We ran r2SCAN + SOC on Sr3ZnSi2 (space group P21/c, monoclinic) and found that its hole-band spin splitting is 0.00 meV, its linear spin-splitting coefficient for holes is 0.00 eV Å, its conduction-electron spin splitting is 0.00 meV and its spin-splitting coefficient α for conduction electrons is 0.00 eV Å.
When Tl3Ba2UTe6 (space group C2/m, monoclinic) is calculated with r2SCAN+rVV10 shifted to the HSE06 gap, the long-wavelength index of refraction is 3.07, the high-frequency relative permittivity is 9.45, the refractive index at 589 nm is 3.05, the long-wavelength Δn is 0.163, the birefringence value (Δn) at λ = 589 nm is 0.189 and the direct-transition absorption onset at α = 1 × 10⁴ cm⁻¹ is 1.09 eV.